{"compound": "O interstitial in amorphous InGaZnO4 (cooling rate 270 K/ps)", "system": "at a site where it rests at charge 0 as a peroxide ion, with O bonded to Zn at 2.00 Å, In at 2.09 Å, and O bonded to In at 2.12 Å, Zn at 2.27 Å, Zn at 2.32 Å", "method": "r2SCAN meta-GGA", "remark": "a learned potential made the glass; not checked against measurements, and a related check on crystals missed; a single hole may be bound too weakly; one site in one model; includes a lasting rearrangement of the glass", "transition level below conduction band (-1/-2) [eV]": 0.41, "transition level above valence band (-1/-2) [eV]": 0.72}
{"compound": "nitrogen substituting for oxygen in amorphous indium gallium oxide with In:Ga = 1:2", "system": "on a threefold-coordinated O site with Ga (1.81, 1.86 Å) and In (2.06 Å) neighbors in the pristine host", "method": "DD-PBE0", "remark": "a learned potential made the glass; not checked against measurements, and a related check on crystals missed; a single hole may be bound too weakly; one site in one model", "transition level below conduction band (+1/0) [eV]": 1.72, "transition level below conduction band (0/-1) [eV]": 1.11, "transition level above valence band (+1/0) [eV]": 2.19, "transition level above valence band (0/-1) [eV]": 2.79}